[r2SCAN meta-GGA] Sr2Ag3RuO6 in C2/m: first-order pressure coefficient of the electronic gap = -9.4 meV/GPa, computed band gap volume deformation potential = 0.82 eV, computed dE_g^dir/d ln V = 0.82 eV, fractional change in magnetic moment per fractional change in volume = 0.17, bulk modulus under hydrostatic loading = 87.0 GPa
[r2SCAN meta-GGA] Ge₅Pt₆ in P2₁/m: cell volume per atom = 16.6 Å³/atom